Calculated properties

According to r²SCAN+rVV10 with HSE06 band edges, the BP(110)/PbSe(100) heterojunction has a valence-band edge of BP above that of PbSe of -0.233 eV and a conduction-band edge of BP above that of PbSe of 1.41 eV. According to r²SCAN+rVV10, Fm-3m Pt(100) on Pa-3 PdAs2(100) has an ideal work of separation of 3.17 J/m^2, a shortest distance across the interface of 2.36 angstrom and a work function difference (Pt minus PdAs₂) of 0.710 eV. At the r²SCAN with HSE06 band edges level, Si(001) with an Ir₂Si overlayer shows an electron injection barrier of 0.742 eV and a hole injection barrier of 0.377 eV. At the r²SCAN+rVV10 level, Fm-3m NaCl(100) on P-43m Cu3NbS4(100) shows a shortest distance across the interface of 2.40 angstrom.